Calculated properties

3C-SiC, substitutional manganese impurity at the carbon site, +2 charge state with 3 unpaired electrons, Mn displaced to an interstitial-like position next to a vacancy
functional: r2SCAN + T-matrix
remark: not checked against measurements; the defect's scattering is probably a little low; a weak resonance can come from the cell's size; leaves out scattering by the defect's spin or reorientation
resonance frequency for phonon scattering: 3.9 THz